Calculated properties

At the ωB97M-V/SMD//B3LYP-D4 level, the second transition state in the aqueous oxidation of the Ge-Ge bond of Ge(OGeH3)3-GeH3 (a cluster model of germanium under its native oxide) by H2O2 (3 further explicit waters, etchant at 1 mol/L, multistep oxidation; at this point: Ge-O forms, Ge-Ge breaks, O-O breaks and H transfer) shows a Ge-Ge Wiberg bond order (bond to the leaving group) of 0.70, an intrinsic atomic orbital charge on the central Ge of 1.36 e and an intrinsic atomic orbital charge on the leaving Ge of 0.30 e. At the ωB97M-V/SMD//B3LYP-D4 level, the second intermediate in the aqueous cleavage of the Ge-Ge bond of Ge(OH)2F-GeH3 (a cluster model of germanium) by F⁻ (3 further explicit waters, etchant at 1 mol/L, associative path; at this point: adduct) shows a Ge-Ge Wiberg bond order (bond to the leaving group) of 0.86, an intrinsic atomic orbital charge on the central Ge of 1.42 e and an intrinsic atomic orbital charge on the leaving Ge of 0.17 e.